Mg15Sb [P-6m2], neutral Ar interstitial, 48-atom cell / DFT-LDA / near-Fermi-level density of states (DOS, window half-width ≈ 0.4 eV) 0.406 states/eV per atom
C40 vanadium disilicide / PET-MAD-S 1.6 (machine-learned potential) / formation energy per atom -0.46 eV/atom; vs measured: formation enthalpy -125.6 kJ/mol (hexagonal)